Calculated properties

Task: estimate the PET-MAD result for the (011̄2) surface plane of CuCoO₂ delafossite.
Answer: non-dissociative H₂O adsorption energy for structures optimised and evaluated with a machine-learning interatomic potential -0.96 eV